compound & case & functional & remark & result \\
\hline
amorphous InGaZnO$_{4}$ surface with OH at an areal density of 6.9 nm⁻² & Cl atom (bonded to Ga of the surface) of reacted Si2Cl6 (split into Cl5Si2 (on O) and Cl (on Ga)), adsorbed at a surface density of 0.86 × 10¹⁴ per cm² & r²SCAN+rVV10 & one small patch, and a learned potential made the glass; the surface is metastable, as it has a lower form; other products may be lower & Cl–Ga(surf) bond length 2.19 Å; height h above the top non-H atom of the adsorbate-free slab 0.9 Å \\
bare Si(100), with buckled dimers (p(2×2)) & Cl atom (bonded to Ga) of intact adsorbed GaCl3, coverage 0.85 per nm² & r²SCAN+rVV10 & partly dissociated, with a bond stretched by over 18%; at best metastable, as a reacted form is lower & d_Cl-Ga 2.12 Å; height h above the top non-H atom of the adsorbate-free slab 3.7 Å \\
clean GaAs(110) & Cl atom (bonded to Ga of the surface) of the adsorbed product of the step MoO2Cl2 → MoO2Cl* + Cl*, adsorbed at a surface density of 0.74 × 10¹⁴ per cm² & r²SCAN+rVV10 & the product may have lower forms & Cl–Ga(surf) bond length 2.18 Å; height h above the top non-H atom of the adsorbate-free slab 1.6 Å \\